According to PBEsol, tetragonal Pd4AuCu [No. 123] has a DOS near EF (about ±0.2 eV) of 1.323 states/eV per atom, a Hill-averaged shear modulus GH of 52.43 GPa, a polycrystalline Young's modulus (Hill) of 144.3 GPa, an elastic stiffness c11 of 285.9 GPa, an elastic stiffness c12 of 125.2 GPa and an elastic stiffness c13 of 176.1 GPa.
At the r²SCAN level, orthorhombic Y3TaO7 [No. 63] (remark: without LO-TO splitting) shows a highest optical phonon frequency at Γ of 886 cm-1.
At the PBEsol level, monoclinic Nb6C2ON3 [No. 8] (under biaxial strain of -2.4% in the (001) plane) shows a lowest ω_opt(Γ) (< 0 if imaginary) of 186.4 cm-1.
At the OFR2 level, KAgSe [Cmcm] shows a heat of formation of -0.7 eV atom⁻¹.
At the HSE06 level, A15 Ta3Au [No. 223] (under biaxial strain of +1% in the (001) plane) shows a calculated band-gap energy of 0.0 eV. In experiments on unstrained Ta3Au (A15, Pm-3n), the band gap is 0 eV (a metal, no gap).
At the WC level, rhombohedral Ga3BP4 [No. 160] (under 10 GPa) shows a calculated band-gap energy of 0.6 eV.
At the HSE06 level, monoclinic RhInO4 [No. 14] shows a heat of formation of -0.8 eV atom⁻¹.
According to PBEsol, tetragonal GaBi [No. 129] has an average volume per atom of 26 Å^3/atom.
At the r2SCAN+rVV10 level, rhombohedral MoBr6 [No. 148] (under 8 GPa) shows a volume change of -18.78 %.
According to r2SCAN+D3(BJ)-ATM, rhombohedral CdBe3Te4 [No. 160] has a mean clamped-ion dielectric constant of 7.126, an orientationally averaged refractive index in the long-wavelength limit of 2.669 and a refractive index difference ne − no of 0.074.
According to PBEsol, RbKSe [Pnma] has a bulk modulus B of 18 GPa.
At the PBEsol level, tetragonal ZrCuAg [No. 129] shows an in-plane ρ0 × λ (⊥ c) of 13.79 10⁻¹⁶ Ω m², a ρλ product along [001] of 16.94 10⁻¹⁶ Ω m², a Poisson's ratio νH in the Hill approximation of 0.331, a longitudinal acoustic velocity (polycrystalline average) of 4.634 km/s, a polycrystalline transverse sound velocity of 2.327 km/s and a Debye temperature ΘD from the average sound velocity of 303.3 K.
At the PBEsol level, PdAuIn2 [Fm-3m] (on the lattice of PdNiIn2) shows a lowest ω_opt(Γ) (< 0 if imaginary) of 115.8 cm-1.
According to r²SCAN, tetragonal Sr4ZnIn [No. 123] has a unit cell dimension a of 4.011 Å, a lattice constant c of 14.57 Å, a calculated density of 3.761 g/cm³ and a ⟨dNN⟩ of 3.433 Å.
At the mBEEF level, HfTiTa2Ge2 [P4mm] shows an average volume per atom of 17 Å^3/atom.
According to r²SCAN, trigonal WVN [No. 156] has a calculated density of 12.14 g/cm³, a ⟨dNN⟩ of 2.042 Å, a unit cell dimension a of 2.920 Å, a lattice constant c of 4.609 Å and a mean W-site bond distance (CN = 3) of 2.127 Å.
According to r²SCAN, tetragonal YRuSi [No. 129] has a bulk resistivity at room temperature of 42 μΩ-cm.
According to MACE-MPA-0+D3(BJ) (machine-learned potential), cubic Sr6SnGeO2 [No. 225] (remark: doubtful: the cell and its end members may not have kept one structure) has a mixing energy relative to Sr3SnO and Sr3GeO in the Pm-3m structure of 5.980 meV/atom.
At the PET-MAD-S 1.6 (machine-learned potential) level, orthorhombic Cs4Ag2TaNbSe8 [No. 22] shows a bulk modulus B of 16 GPa.
According to PBEsol, CaZrGeO5 [C2/c] (-0.8% biaxial strain in the (001) plane) has an average volume per atom of 13 Å^3/atom.
At the PBEsol level, thortveitite-type Sc2Ge2O7 shows a Hill-averaged shear modulus GH of 55.30 GPa, a polycrystalline Young's modulus (Hill) of 147.7 GPa, a Poisson's ratio νH in the Hill approximation of 0.335, a longitudinal acoustic velocity (polycrystalline average) of 7.278 km/s and a polycrystalline transverse sound velocity of 3.624 km/s.
At the HSE06 level, monoclinic SrCaSc2As2O2 [No. 6] (in the unit cell of SrCaSc2P2O2) shows a calculated band-gap energy of 1.0 eV.
According to HSE06, orthorhombic ZnY3N [No. 47] (in the unit cell of MgY3N) (remark: without LO-TO splitting) has a highest optical phonon frequency at Γ of 359 cm-1.
At the PBEsol level, trigonal Cd6SSe4Te [No. 156] shows an average volume per atom of 28 Å^3/atom.